Computed values

InGaZnO4 in a low-density amorphous state at 5.24 g/cm³, O atom (bonded to 1 In and 3 Zn; 3.96 Å from the defect) at interstitial H (charge -1; as a hydroxyl; nearest metals Ga at 2.5 Å, Zn at 2.5 Å, In at 2.7 Å, Zn at 3.0 Å and In at 3.1 Å) by r²SCAN (remark: such values missed their lab check; a learned potential made the glass; it may ionize in a larger cell; metals trap two of the electrons, and in HSE06 such forms are almost never as stable as charge +1; includes a lasting rearrangement of the glass) → nuclear quadrupole coupling constant C_Q of ¹⁷O 1.21 MHz, EFG asymmetry parameter η 0.42